Computed values

When the band of the Hf-S stretch of SH bonded to Hf (mixed with the torsion of SH bonded to Hf; one mode per cell) at the reacting site after the step O-HfBr3* + H2S → O-HfBr2(SH)* + HBr (earlier: HfBr4 binds at O-H and loses Br as HBr) on (101) surface of α-cristobalite SiO2 with 4.9 Q³ silanols/nm² (A_cell = 1.6 nm²) is calculated with rev-vdW-DF2 (remark: not checked against measurements; the product may have lower forms; less sure, as it couples to atoms that were held), the infrared intensity (per cell, field normal to the surface) is 0.0 km/mol.
When the band of the symmetric Mo-C stretch of CH2 bonded to C and three Mo (mixed with the skeletal bend at CH2 bonded to C and three Mo; skeletal bend at Mo bonded to C and 10 Mo; one mode per cell) at the reacting site after the step ZnEt2 → ZnEt* + Et* on bare Mo(110) (1.1 nm² cell) is calculated with PBEsol (remark: not checked against measurements; the product may have lower forms), the infrared intensity (per cell, field normal to the surface) is 0.0 km/mol.
When the band of the wag of NH2 bonded to Hf and Si (mixed with the twist of NH2 bonded to Hf and Si; the higher in wavenumber of 2 such; one mode per cell) at the reacting site after the step N-HfCl2(NH2)* + NH3 → N-HfCl(NH2)2* + HCl (earlier: HfCl4 binds at N-H and loses Cl as HCl, then NH3 replaces the grafted group's Cl with NH2, releasing HCl) on β-Si3N4(0001) with 6.0 NH2 and 6.0 NH per nm² (1.5 nm² cell) is calculated with r2SCAN+rVV10 (remark: not checked against measurements; the product may have lower forms), the infrared intensity (per cell, field normal to the surface) is 20 km/mol.
We ran rev-vdW-DF2 on the band of the rock of CH3 bonded to Si (the highest in wavenumber of 3 such; 3 modes per cell) at the reacting site after the step O-H* + SiMe3(NMe2) → O-SiMe3* + HNMe2 on amorphous HfO2 surface model (OH coverage = 6.7 nm⁻²) (A_cell = 1.2 nm²) (remark: not checked against measurements; one small patch, and a learned potential made the glass; the product may have lower forms) and found that its infrared intensity (per cell, field normal to the surface) is 31 km/mol.
We ran rev-vdW-DF2 on the band of the wag of H bonded to B and Ge (mixed with the rock of BH2 bonded to two Ge; twist of BH2 bonded to two Ge; one mode per cell) at the reacting site after the step B2H6(g) → BH3* + BH3(g) (at the two atoms of one dimer (bare Ge and bare Ge)) on otherwise H-covered Ge(001)-2×1 (2.6 nm² cell) (remark: not checked against measurements; the product may have lower forms) and found that its infrared intensity (per cell, field normal to the surface) is 0.0 km/mol.
When the band of the twist of CH2 bonded to C and N (mixed with the rock of CH3 bonded to C; wag of CH2 bonded to C and N; 6 modes per cell) at the reacting site after the step Si-H* + Hf(NEt2)4 → Si-Hf(NEt2)3* + HNEt2 on Si(100)-(2×1), with one H on each dimer atom (1.2 nm² cell) is calculated with rev-vdW-DF2 (remark: not checked against measurements; the product may have lower forms), the infrared intensity (per cell, field normal to the surface) is 12 km/mol.
When the band of the Zr-Cl stretch of Cl bonded to Zr (one mode per cell) at the reacting site before the step O-ZrCl3* + H2O → O-ZrCl2(OH)* + HCl (earlier: ZrCl4 binds at O-H and loses Cl as HCl) on amorphous InGaZnO4 surface model (OH coverage = 6.9 nm⁻²) (A_cell = 1.2 nm²) is calculated with r2SCAN+rVV10 (remark: not checked against measurements; one small patch, and a learned potential made the glass; other bonds also changed, which the equation doesn't show), the infrared intensity (per cell, field normal to the surface) is 55 km/mol.
When the band of the C-H stretch of CH3 bonded to N (the 3rd highest in wavenumber of 3 such; one mode per cell) at the reacting site after the step Ti(NMe2)4 → Ti(NMe2)3* + NMe2* on Ru(0001) + 1/4 ML O (hcp hollows, 2×2) (A_cell = 1.0 nm²) is calculated with PBEsol (remark: not checked against measurements; the product may have lower forms), the infrared intensity (per cell, field normal to the surface) is 53 km/mol.